Calculated properties

Br3 Cs1 Pb1 (I4/mcm, #140), (1 0 0)-oriented surface, 11.9-Å-thick slab | PBE (remark: doubtful: it includes the strain energy of another functional's geometry) | surface energy σ: 0.13 J/m^2
B82-Zr2Al, (11-20)-oriented surface, 9.7-Å-thick slab | PBE (remark: doubtful: it includes the strain energy of another functional's geometry) | surface energy σ: 1.76 J/m^2
ScNbC2 (R-3m), (11-20) surface, 4.8 Å film | PBE | surface energy σ: 3.11 J/m^2
GaAl2As3 (P3m1), (11-20) surface, 4.0 Å film | PET-OMat-S (machine-learned potential) | surface energy σ: 0.53 J/m^2
MgAl (R-3m), (10-10) surface, 8.8 Å film | r2SCAN | surface energy σ: 0.77 J/m^2
ordered PbS0.5Te0.5 (R-3m, #166), (11-20)-oriented surface, 8.7-Å-thick slab | WC (remark: doubtful: it includes the strain energy of another functional's geometry) | surface energy σ: 0.35 J/m^2
B5 La1 P1 (P4mm, #99), (1 1 0)-oriented surface, 8.9-Å-thick slab | revPBE (remark: doubtful: it includes the strain energy of another functional's geometry) | surface energy σ: 1.93 J/m^2
C1 Ge1 Si6 (Cm, #8), (0 1 0)-oriented surface, 3.7-Å-thick slab | PBEsol (remark: doubtful: it includes the strain energy of another functional's geometry) | surface energy σ: 1.08 J/m^2
ordered In0.8Al0.2Sb (R3m, #160), (11-20)-oriented surface, 9.1-Å-thick slab | PBEsol | surface energy σ: 0.45 J/m^2
Nb1 O4 Ti1 (Cmmm, #65), (1 0 0)-oriented surface, 13.2-Å-thick slab | PBE | surface energy σ: 0.60 J/m^2
hcp Rh, (10-11)-oriented surface, 6.2-Å-thick slab | optB88-vdW (remark: doubtful: it includes the strain energy of another functional's geometry) | surface energy σ: 2.34 J/m^2
Mg1 O6 Ta2 (P42/mnm, #136), (1 0 0)-oriented surface, 9.5-Å-thick slab | PBE | surface energy σ: 1.01 J/m^2